DFT results

Crystal	Space group	System	Method	Remark	Transition level above valence band (+1/0) [eV]	Transition level below conduction band (+1/0) [eV]
Sr2YAg5S6	C2/m	Y on Sr's site	r²SCAN with HSE06 band edges	further charges may be stable	2.26	0.03